Within r2SCAN molecular dynamics, the recoil ejection of Ga from the surface of (110) face of GaAs with no adsorbed species (kick along the outward normal to the Ga atom, which has 3 Ga-As bonds to the surface and lies 0.66 Å below the highest atom, 1.35 nm² cell at 0 K) (remark: not checked against measurements) is found to have an outward kinetic energy left to the Ga once it has escaped (estimated after a recoil of 6.295 eV) of 0.02 eV, an outward kinetic energy left to the Ga once it has escaped (estimated after a recoil of 6.641 eV) of 0.39 eV and an outward kinetic energy left to the Ga once it has escaped (estimated after a recoil of 8.374 eV) of 2.15 eV.